DFT results

Sr7CaSn8F48 (Fm-3m) by r2SCAN0 → volume 20.4 A^3/atom
Pd2MgLi (Fm-3m), (221) surface plane by r²SCAN → specific surface energy 1.35 J/m²